## HfS2Te2W in No. 164
rSCAN results
electronic density of states near the Fermi level (within about 0.4 eV): 0.457 states/eV per atom

## Sr3Au2Sn3Pb in P1, Cm order with 33% unlike pairs
DFT-PBEsol results
electronic density of states near the Fermi level (within about 0.4 eV): 0.421 states/eV per atom

## AlMnSb2O8 in Cmmm
DFT-PBEsol results
electronic density of states near the Fermi level (within about 0.4 eV): 0.185 states/eV per atom
spin polarisation of the electronic states near the Fermi level: 70.18 %
largest local magnetic moment (spin contribution): 3.563 μB

## SnVPt2Se8 in P2/m
rVV10 results
electronic density of states near the Fermi level (within about 0.4 eV): 0.389 states/eV per atom
spin polarisation of the electronic states near the Fermi level: 45.02 %
largest local magnetic moment (spin contribution): 1.438 μB

## AuCuLi8 in No. 88, +0.5% biaxial strain in the (001) plane
HSE12s results
electronic density of states near the Fermi level (within about 0.4 eV): 0.337 states/eV per atom

## Au3CuMn2 in No. 65, +2.4% shear strain between [001] and [100]
DFT-PBEsol results
electronic density of states near the Fermi level (within about 0.4 eV): 0.606 states/eV per atom
largest local magnetic moment (spin contribution): 3.787 μB
strain energy Es: 2.144 meV atom⁻¹
shear stress σs: 1.907 GPa

## Au6CdInSc8 in No. 12
rMS-RPBEl results
electronic density of states near the Fermi level (within about 0.4 eV): 0.716 states/eV per atom

## Co3GaMn5Nb3 in No. 156
DFT-r2SCAN results
electronic density of states near the Fermi level (within about 0.4 eV): 1.134 states/eV per atom
G_VRH: 89.96 GPa
Young's modulus (Voigt–Reuss–Hill average): 241.2 GPa
elastic stiffness c11: 388.2 GPa
elastic stiffness c12: 185.3 GPa
elastic stiffness c13: 185.8 GPa

## Yb4SiSe3 in Fmmm
HSE12s results
electronic density of states near the Fermi level (within about 0.4 eV): 0.570 states/eV per atom

## FeNi9Zr2 in No. 123
DFT (LDA) results
electronic density of states near the Fermi level (within about 0.4 eV): 0.548 states/eV per atom
spin polarisation of the electronic states near the Fermi level: -21.50 %
largest local magnetic moment (spin contribution): 3.023 μB

## Nb15Ti in No. 221
DFT-PBEsol results
electronic density of states near the Fermi level (within about 0.4 eV): 1.431 states/eV per atom

## AlIrO4 in No. 65
TM results
electronic density of states near the Fermi level (within about 0.4 eV): 0.454 states/eV per atom

## CrOsRu4Ta6 in No. 71, at 6 GPa
optB86b-vdW results
electronic density of states near the Fermi level (within about 0.4 eV): 0.893 states/eV per atom

## IrMn in P4/mmm, +3.6% shear strain between [110] and [001]
DFT-r2SCAN results
electronic density of states near the Fermi level (within about 0.4 eV): 1.107 states/eV per atom
strain energy Es: 8.530 meV atom⁻¹
shear stress σs: 5.524 GPa

## MoNbSeTe3 in No. 187, -0.75% uniaxial strain along [1-100]
vdW-DF-cx results
electronic density of states near the Fermi level (within about 0.4 eV): 0.547 states/eV per atom

## Ni2SSe in No. 115
DFT-PBEsol results
electronic density of states near the Fermi level (within about 0.4 eV): 0.683 states/eV per atom

## FeGaO4 in I41md, +1.6% biaxial strain in the (001) plane
DFT-PBEsol results
electronic density of states near the Fermi level (within about 0.4 eV): 0.340 states/eV per atom
largest local magnetic moment (spin contribution): 2.018 μB
strain energy Es: 5.131 meV atom⁻¹
average in-plane normal stress (+ tensile, − compressive): 5.256 GPa

## W2Mo2NbCrC6 in Cm, -2.4% biaxial strain in the (001) plane
DFT-HSE06 results
electronic density of states near the Fermi level (within about 0.4 eV): 0.233 states/eV per atom
strain energy Es: 30.26 meV atom⁻¹
average in-plane normal stress (+ tensile, − compressive): -20.66 GPa

## Cd3Se5TeZn3 in No. 12
DFT-PBEsol results
electronic density of states near the Fermi level (within about 0.4 eV): 0.276 states/eV per atom

## Au2InSb in No. 11, P21/m order with 40% unlike pairs
DFT-r2SCAN results
remark: doubtful
electronic density of states near the Fermi level (within about 0.4 eV): 0.371 states/eV per atom
energy relative to the Pm ordering: 11.70 meV atom⁻¹

## Pt3Se6Te2Ti in No. 156, on the lattice of HfPt3Se6Te2
r2SCAN+D3(BJ) results
electronic density of states near the Fermi level (within about 0.4 eV): 0.321 states/eV per atom
spin polarisation of the electronic states near the Fermi level: 17.96 %
largest local magnetic moment (spin contribution): 0.181 μB

## IrLaO6Sb in No. 162
DFT-PBEsol results
electronic density of states near the Fermi level (within about 0.4 eV): 0.349 states/eV per atom
spin polarisation of the electronic states near the Fermi level: -31.90 %
largest local magnetic moment (spin contribution): 0.616 μB
energy relative to the P312 ordering: 38.07 meV atom⁻¹

## S2Se8Sn3W2 in No. 156
rev-vdW-DF2 results
electronic density of states near the Fermi level (within about 0.4 eV): 0.314 states/eV per atom

## Ga2Mn2Si in No. 164, no spin
vdW-DF2 results
electronic density of states near the Fermi level (within about 0.4 eV): 1.277 states/eV per atom